At the HSE level, the point defect Pd_Bi in BiSbTe₃ (P2/m) (an ordered alloy) (remark: this charge state isn't settled) shows a Pd–Te nearest-neighbour bond length for charge +1 of 2.70 Å and a Pd dopant offset from the lattice site at q = +1 of 0.35 Å.